Calculated properties

## Nb3B2 in P4/mbm, (100) surface, 6.2 Å film
DFT-PBE results
electronic DOS in a window of about ±0.2 eV centered on the Fermi energy: 0.853 states/eV per atom

## Li2AgIn in F-43m
DFT-r2SCAN results
electronic DOS in a window of about ±0.4 eV centered on the Fermi energy: 0.324 states/eV per atom

## Hf₂Zr₂N₃ in R3m, neutral Vac_N (next to 3 Hf and 3 Zr), 28-atom simulation cell
DFT-PBE results
remark: doubtful
electronic DOS in a window of about ±0.4 eV centered on the Fermi energy: 0.475 states/eV per atom

## ordered InP₀.₅As₀.₅ in P1, S_P (site 3 of 3), 1/6 substitution
DFT-PBE results
calculated energy separation between the highest filled and lowest empty states: 0.000 eV

## HfZrS4 in P21/m, sheet, 1 layer
r2SCAN+rVV10 results
remark: doubtful
electron effective mass: 0.49 m0

## Li₂PdAl in F-43m
DFT-PBEsol results
electronic DOS in a window of about ±0.4 eV centered on the Fermi energy: 0.386 states/eV per atom

## Pd₂Pt₄Ge₃ in Amm2, (010) facet, thickness t = 5.8 Å
DFT-PBE results
vacuum work function: 4.72 eV

## Sn3Si3N8 in P-6, C substituting for N (next to 3 Si), 1 in 16
PBEsol0 results
calculated widest band gap in the vicinity of the Fermi level: 2.922 eV
calculated energy separation between the highest filled and lowest empty states: 2.922 eV
net magnetic moment of the simulation cell (spin only): 1 μB
maximum site-projected spin moment: 0.395 μB

## MgInAlO₄ in R3m, neutral Alᵢ, 28-site supercell, all Δμ = 0 relative to the elemental phases
DFT-PBEsol results
remark: doubtful
E_form: 3.58 eV

## CaCuP in P63/mmc, neutral Ca vacancy, 24-atom cell, from the pure elements
DFT-PBEsol results
E_form: 3.58 eV

## SnHf₂Se₆, isolated sheet
DFT-PBEsol results
ionisation energy: 5.73 eV

## 2H-WTe₂, isolated sheet, 1-layer-thick film
revPBE results
ionisation energy: 4.49 eV